formula, symmetry, case, functional, remark, result
MoSi2-type Au2Al, -, "Mn_Al center, 1 of 9 replaced", HSE06 hybrid DFT, -, density of states within about 0.4 eV of the Fermi level 0.210 states/eV per atom; spin polarisation near the Fermi level 2.16 %; net spin moment of the cell 4.42 μB; largest spin moment on one atom 4.454 μB
Ta3B2, P4/mbm, "(101) surface, 4.3 Å film", HSE06 hybrid DFT, -, calculated band gap 0.00 eV
Li2UN2, P-3m1, "(11-20) surface, 6.9 Å film", mBEEF, -, density of states within about 0.2 eV of the Fermi level 0.428 states/eV per atom; spin polarisation near the Fermi level 98.57 %; largest spin moment on one atom 1.929 μB
Cr7Se8, #12, "Br_Se center (site 1 of 3), 1 of 16 replaced", r2SCAN meta-GGA, doubtful: it includes the strain energy of another functional's geometry, substitution energy 0.80 eV
Sr2FeAuO6, R-3, "(11-20) surface, 8.4 Å film", HSEsol, not the ground state, calculated band gap 0.00 eV
L12 FePd3, Pm-3m, "Ru substituting for Fe, 1 in 8", HSE06 hybrid DFT, doubtful, net spin moment of the cell 34.89 μB
A15 elemental chromium, -, "Cu_Cr center (12-fold site), 1 of 32 replaced", r2SCAN+rVV10, -, substitution energy 0.75 eV
YRh5SnP2, #123, "Ga_Sn center, 1 of 4 replaced", SG4, -, density of states within about 0.4 eV of the Fermi level 0.477 states/eV per atom